[DFT-HSE06] stibnite antimony trisulfide, Ir-on-Sb substitution, 4c Wyckoff site, 5 S neighbors, mean distance 2.70 Å (remark: this charge state isn't settled): distance between Ir and its nearest neighbor S in the +1 charge state = 2.32 Å, Ir displacement from the ideal lattice site, charge state +1 = 0.40 Å, distance between Ir and its nearest neighbor S in the 0 charge state = 2.31 Å, Ir displacement from the ideal lattice site, charge state 0 = 0.36 Å, distance between Ir and its nearest neighbor S in the -2 charge state = 2.33 Å, Ir displacement from the ideal lattice site, charge state -2 = 0.38 Å